Computed values

hexagonal close-packed Y, (10-11) surface, film thickness 13.6 Å | GGA-PBEsol | mean distance to the nearest neighbour 3.405 Å | distance between the film's outermost nuclei 11.05 Å | shortest distance between two atoms 3.358 Å
Mn (space group Fm-3m), (311) surface, 13.6 Å film | GGA-PBEsol (remark: doubtful) | mean distance to the nearest neighbour 2.364 Å | distance between the film's outermost nuclei 12.18 Å | shortest distance between two atoms 2.286 Å
InGa2Sb3 (space group I-4m2), (100) surface, 8.9 Å film | r²SCAN | mean distance to the nearest neighbour 2.685 Å | distance between the film's outermost nuclei 7.319 Å | shortest distance between two atoms 2.633 Å
CdAs (space group No. 61), (010) surface, film thickness 11.7 Å | GGA-PBEsol | mean distance to the nearest neighbour 2.547 Å | distance between the film's outermost nuclei 9.472 Å | shortest distance between two atoms 2.456 Å
GeSi₂C₂Sn (space group No. 156), (11-20) surface, film thickness 7.1 Å | GGA-PBE | mean distance to the nearest neighbour 1.986 Å | distance between the film's outermost nuclei 6.952 Å | shortest distance between two atoms 1.797 Å
Rb₂Pd₃Se₄ (space group No. 70), (010) surface, film thickness 11.1 Å | GGA-PBEsol | mean distance to the nearest neighbour 2.643 Å | distance between the film's outermost nuclei 9.185 Å | shortest distance between two atoms 2.374 Å
AlPO4 (space group I-4), (100) surface, 10.1 Å film | GGA-PBEsol | mean distance to the nearest neighbour 1.585 Å | distance between the film's outermost nuclei 9.280 Å | shortest distance between two atoms 1.468 Å
MgHg₂ (space group No. 139), (001) surface, film thickness 8.8 Å | GGA-PBEsol | mean distance to the nearest neighbour 3.001 Å | distance between the film's outermost nuclei 7.508 Å | shortest distance between two atoms 2.992 Å
MnZn (space group No. 221), (110) surface, film thickness 10.4 Å | GGA-PBEsol | mean distance to the nearest neighbour 2.543 Å | distance between the film's outermost nuclei 8.551 Å | shortest distance between two atoms 2.531 Å
layered hexagonal AlN (space group P63/mmc), (10-10) surface, 5.7 Å film | GGA-PBE | mean distance to the nearest neighbour 1.878 Å | distance between the film's outermost nuclei 3.886 Å | shortest distance between two atoms 1.865 Å
hexagonal VSi₂, (0001) surface, film thickness 4.2 Å | GGA-PBEsol | mean distance to the nearest neighbour 2.427 Å | distance between the film's outermost nuclei 2.310 Å | shortest distance between two atoms 2.427 Å
PtPd₂Ni₃Si₃ (space group No. 38), (010) surface, film thickness 15.9 Å | GGA-PBE | mean distance to the nearest neighbour 2.361 Å | distance between the film's outermost nuclei 14.58 Å | shortest distance between two atoms 2.300 Å
rhombohedral graphite (C), ultrathin sheet, number of layers: 3 | rVV10 | mean distance to the nearest neighbour 1.426 Å | height between the outermost atoms 6.776 Å | mean spacing of the layers 3.388 Å
GaS (space group No. 166), ultrathin sheet, number of layers: 3 | PBE+D3(BJ) | mean distance to the nearest neighbour 2.344 Å | height between the outermost atoms 19.99 Å | mean spacing of the layers 7.685 Å
wurtzite GaAs, (11-20) surface, film thickness 10.1 Å | GGA-PBE | mean distance to the nearest neighbour 2.474 Å | distance between the film's outermost nuclei 8.542 Å | shortest distance between two atoms 2.443 Å
TaNO (space group No. 12), (001) surface, film thickness 6.4 Å | GGA-PBE | mean distance to the nearest neighbour 1.941 Å | distance between the film's outermost nuclei 4.733 Å | shortest distance between two atoms 1.882 Å
CuMnSe2 (space group R-3m), (11-20) surface, 3.7 Å film | GGA-PBE | mean distance to the nearest neighbour 2.326 Å | distance between the film's outermost nuclei 3.245 Å | shortest distance between two atoms 2.287 Å
Sc₂VN₃, (10-10) surface slab, around 8 Å thick, {211} surface in the parent cubic setting, substitutional In on the outermost Sc sites | GGA-PBE | mean distance to the nearest neighbour 2.040 Å | height between the outermost atoms 8.117 Å | distance from a replaced site to the nearest atom of the rest of the film 2.366 Å
HfTiN₂ (space group No. 12), (010) surface, film thickness 7.7 Å | DFT-LDA | mean distance to the nearest neighbour 2.047 Å | distance between the film's outermost nuclei 6.147 Å | shortest distance between two atoms 1.952 Å
WTe2 (space group Pmn21), sheet, 2 layers | PBE+D3(BJ) | mean distance to the nearest neighbour 2.742 Å | height between the outermost atoms 11.03 Å | mean spacing of the layers 6.853 Å
CdZnS₂ (space group No. 160), (11-20) surface, film thickness 9.8 Å | GGA-PBEsol | mean distance to the nearest neighbour 2.360 Å | distance between the film's outermost nuclei 8.673 Å | shortest distance between two atoms 2.237 Å
TaRhTe₃S, ultrathin sheet | GGA-PBE | mean distance to the nearest neighbour 2.584 Å | height between the outermost atoms 4.061 Å | lattice constant a 3.684 Å | lattice constant b 12.50 Å | mean distance from Te to its 3 nearest neighbours 2.760 Å | mean distance from S to its 3 nearest neighbours 2.431 Å
Cu3Au-type Ag₃Au, (111) surface, film thickness 4.7 Å | GGA-PBEsol | mean distance to the nearest neighbour 2.866 Å | distance between the film's outermost nuclei 2.379 Å | shortest distance between two atoms 2.865 Å
BaIn₂Al₂ (space group No. 44), (010) surface, film thickness 7.1 Å | GGA-PBEsol | mean distance to the nearest neighbour 2.920 Å | distance between the film's outermost nuclei 5.256 Å | shortest distance between two atoms 2.696 Å